Computed values

CsRhTe<sub>2</sub> in R-3m by HSE06 => formation energy -0.79 eV per atom
CsAuCaTe<sub>2</sub> in Cmme by r2SCAN+rVV10 => formation energy -1.14 eV per atom
phosphorus trichloride (PCl<sub>3</sub>) in P6<sub>3</sub> by PET-MAD-S 1.6+D3(BJ) (machine-learned potential) => formation energy -0.85 eV per atom
V4Se3S5 in Cm by rev-vdW-DF2 (remark: doubtful: it includes the strain energy of another functional's geometry) => formation energy -0.90 eV per atom
Mg<sub>2</sub>PtAg in Pmmm by PBEsol => formation energy -0.53 eV per atom
Sr2Mg2CdAgSn4 in C222 by PET-MAD-S 1.6 (machine-learned potential) => formation energy -0.48 eV per atom
Li<sub>2</sub>PbCl<sub>4</sub> in C2/m by LAK (remark: doubtful: it includes the strain energy of another functional's geometry) => formation energy -1.86 eV per atom
ScAlSi in Cmcm by WC => formation energy -0.63 eV per atom
RbCdInCl<sub>6</sub> in P312 by r2SCAN+D3(BJ)-ATM => formation energy -1.65 eV per atom
Sr4BaS5 in I4/mmm by r2SCAN+SOC (remark: doubtful: it includes the strain energy of another functional's geometry) => formation energy -2.46 eV per atom
CsRbLi2Cl4 in Amm2 by r2SCAN => formation energy -2.17 eV per atom
Mn<sub>2</sub>FeGa in F-43m by PBEsol (remark: doubtful) => formation energy -0.10 eV per atom
Cs<sub>2</sub>CaS<sub>2</sub> in Ibam by PBEsol => formation energy -1.48 eV per atom
Zr4PdAu in P4/mmm by PBEsol => formation energy -0.47 eV per atom
SnPbTi<sub>2</sub>O<sub>6</sub> in P4mm by PBEsol => formation energy -2.37 eV per atom
VPt<sub>5</sub> in Cmmm by BEEF-vdW => formation energy -0.32 eV per atom